DFT results

Crystal; System; Method; Remark; Solid-to-vapor entropy change at 1 bar and 298 K [J/(mol K)]
sublimation Zr2(C6H15NSi)2(NMe2)4(s) → Zr2(C6H15NSi)2(NMe2)4(g) (C6H15NSi has SMILES CC[Si]([N-2])(CC)CC); molecular solid, P21/c, 2 f.u. per primitive cell, assumed isostructural with the titanium analogue; rev-vdW-DF2; "this method missed its lab check on differences between like compounds; probably too high, as the crystal has no thermal expansion or disorder"; 258
solid Hf(C6H10NO)2(NEt2)2 (C6H10NO has SMILES CN=C(C)C=C(C)[O-]); molecular crystal, space group C2/c, 2 formula units per primitive cell, hypothetical packing copied from the Zr analogue; rev-vdW-DF2; "this method missed its lab check on differences between like compounds; probably too high, as the crystal has no thermal expansion or disorder"; 259